Calculated properties

formula; symmetry; system; method; result
CdI2-type VI2; P-3m1; at 600 K; r2SCAN+U+rVV10; "κ_lat (a axis) 5.0 W m⁻¹ K⁻¹; b-axis lattice thermal conductivity 5.0 W m⁻¹ K⁻¹; c-axis lattice thermal conductivity 0.46 W m⁻¹ K⁻¹"
ordered Ba₀.₂₅Sr₀.₅Ca₀.₂₅Se; P2/m, No. 10; 300 K; r2SCAN+rVV10; "κ_lat (a axis) 4.7 W m⁻¹ K⁻¹; b-axis lattice thermal conductivity 5.3 W m⁻¹ K⁻¹; c-axis lattice thermal conductivity 4.7 W m⁻¹ K⁻¹"
MnSr₂AsO₆; I4/m, No. 87; 300 K; r2SCAN+U; "κ_lat (a axis) 6.0 W m⁻¹ K⁻¹; b-axis lattice thermal conductivity 6.0 W m⁻¹ K⁻¹; c-axis lattice thermal conductivity 3.9 W m⁻¹ K⁻¹"
Ni₃Ca₂O₈; C2/m, No. 12; 300 K; r2SCAN+U; "phononic part of the thermal conductivity 20 W m⁻¹ K⁻¹; isotopically pure κph 20 W m⁻¹ K⁻¹; lattice thermal conductivity at a crystallite size of 100 nm 11 W m⁻¹ K⁻¹; thermal diffusivity α (lattice only) 7.4 mm²/s; volumetric specific heat at constant volume 2.68 MJ/(m³ K); heat-capacity-weighted anharmonic phonon linewidth as a percentage of frequency 0.64"